- intermetallic Pd₃Au₂Zn (Cmmm): HSE06 hybrid DFT calculated band gap 0.00 eV
- K3NpCl6 (R-3): HSE06 hybrid DFT calculated band gap 3.82 eV
- KLiMgBr4 (P21/m): HSE06 hybrid DFT calculated band gap 5.19 eV
- rubidium ruthenium oxide Rb₄RuO₄ (I4/m): r2SCAN meta-GGA calculated band gap 0.84 eV
- CsSnSe3 (P-1): HSE06 hybrid DFT calculated band gap 1.89 eV
- lithium magnesium silicide Li₁₄MgSi₄ (I-42d): HSE06 hybrid DFT calculated band gap 0.39 eV
- B₂₁H₁₈K (C2): HSE06 hybrid DFT calculated band gap 5.42 eV
- silver magnesium fluoride AgMgF₃ (R-3): r2SCAN meta-GGA calculated band gap 2.47 eV
- scandium niobium oxide Sc₆NbO₁₂ (R-3): HSE06 hybrid DFT calculated band gap 0.00 eV
- C₁₇H₁₆O₃ (Pc): r²SCAN+rVV10 calculated band gap 3.61 eV
- F₄InO₂ (C2/m): HSE06 hybrid DFT calculated band gap 2.34 eV
- AgScSeS (Cm): HSE06 hybrid DFT calculated band gap 1.63 eV
- Ag8Zn2In (C2/m): r2SCAN meta-GGA calculated band gap 0.00 eV
- NaCa2InF8 (Pmmm): r2SCAN meta-GGA calculated band gap 4.77 eV
- K₂STeTl (P2₁/m): HSE06 hybrid DFT calculated band gap 0.00 eV
- OPaPo (P4/nmm): HSE06 hybrid DFT calculated band gap 0.33 eV
- aluminum titanium sulfide AlTi₄S₈ (R-3m): HSE06 hybrid DFT calculated band gap 0.11 eV
- potassium aluminum oxide KAl₉O₁₄ (P2₁/c): HSE06 hybrid DFT calculated band gap 6.05 eV
- F₅SbSr (Pbcm): GW (G0W0@r²SCAN) calculated band gap 8.09 eV
- intermetallic Y₅MgAg₆ (Immm): r2SCAN meta-GGA calculated band gap 0.00 eV
- rubidium zirconium fluoride Rb₆ZrF₁₂ (R-3): HSE06 hybrid DFT calculated band gap 0.00 eV
- Cl₆CsCuI (P1): HSE06 hybrid DFT calculated band gap 2.60 eV
- silver copper plutonium oxide AgCuPu₂O₈ (P-1): HSE06 hybrid DFT calculated band gap 1.83 eV
- C10H9BrN4OS (P-1): HSE06 hybrid DFT calculated band gap 3.19 eV
- AgClS (Cm): HSE06 hybrid DFT calculated band gap 0.55 eV
- Cu₂O₂ScSe₂Y (P4mm): HSE06 hybrid DFT calculated band gap 2.19 eV
- cobalt manganese scandium oxide CoMnSc₂O₆ (P2₁/c): r²SCAN+U calculated band gap 1.82 eV
- Sr3InAs3 (Pnma): HSE06 hybrid DFT calculated band gap 1.15 eV
- Pb4PoS3 (Amm2): HSE06 hybrid DFT calculated band gap 0.71 eV
- AlBa₃ClS₄ (Pnma): HSE06 hybrid DFT calculated band gap 4.23 eV
- rubidium lithium thallium fluoride RbLiTlF₅ (C2/c): HSE06 hybrid DFT calculated band gap 5.20 eV
- strontium copper magnesium oxide SrCuMg₃₀O₃₂ (P4/mmm): r2SCAN meta-GGA calculated band gap 1.39 eV